Computed values

Sc$_{2}$HfPd$_{3}$Ge$_{3}$ (110) (Amm2, #38), 7.3 Å thin film by optPBE-vdW → density of electronic states g(E) within roughly 0.2 eV on either side of the Fermi level 0.638 states/eV per atom
CrRh3 (Pm-3m), (111) surface, 8.6 Å film by r2SCAN+rVV10 → density of electronic states g(E) within roughly 0.2 eV on either side of the Fermi level 1.074 states/eV per atom, degree of spin polarisation around E$_{F}$ 35.62 %, maximum atom-resolved spin moment 3.442 Bohr magnetons